| crystal | case | theory | remark | estimated outward translational energy of the desorbed F atom after a recoil of 7.99 eV [eV] | estimated outward translational energy of the desorbed F atom after a recoil of 10.34 eV [eV] |
|---|---|---|---|---|---|
| AlN(101̄0) terminated by one F per surface Al atom and one H per surface N atom | recoil ejection of F from the surface, fluorine at the very top of the slab, attached through 1 F–Al bond, recoiling perpendicularly outward, 0 K, 0.93 nm² cell | r2SCAN molecular dynamics | not checked against measurements | 0.20 | 2.79 |